Computed values

At the hybrid DFT (HSE06) level, calcite-type cadmium carbonate (+0.75% uniaxial strain along [0001]) shows a calculated lowest direct band-gap energy E$_{dir}$ of 5.634 eV.

At the PET-OMAD-S+D3(BJ) (machine-learned potential) level, GaSrGeH (space group P3m1, #156) (+1% biaxial strain in the (0001) plane) shows an E$_{strain}$ of 1.584 meV/atom and a mean in-plane normal stress in the tension-positive convention of 1.415 GPa.

According to DFT-LDA, aluminum arsenide (+3% uniaxial strain along [001]) has a minimum optical phonon frequency ω$_{min}$ at the Γ point (imaginary modes negative) of 356.1 cm⁻¹.

According to revPBE+D3(BJ), α-alane (AlH$_3$) (at 10 GPa) has a conduction-band effective mass of 0.35 mₑ.

According to GW (G₀W₀@PBE), zinc-blende CdS (space group F-43m) (at 4 GPa) has a calculated band gap of 2.1 eV. Measurements on CdS (sphalerite, F-43m) at ambient pressure find a band gap of 2.42 eV (298 K).

At the GLLB-SC level, lithium fluoride shows a hole effective mass (harmonic mean over directions) of 1.053 mₑ.

According to PET-OMAD-S (machine-learned potential), PtK$_2$C$_2$ (space group P-3m1, #164) has an isotropic shear modulus μ (Hill approximation) of 19.39 GPa, an E$_{Hill}$ of 50.52 GPa, an elastic tensor component C$_{11}$ of 41.26 GPa, an elastic tensor component C$_{12}$ of 19.37 GPa, an elastic tensor component C$_{13}$ of 9.22 GPa and an elastic tensor component C$_{33}$ of 348.5 GPa.

According to DFT-LDA, H-phase AlTi$_2$N (remark: doubtful: it includes the strain energy of another functional's geometry) has a ΔE$_f$ of -1.4 eV/atom.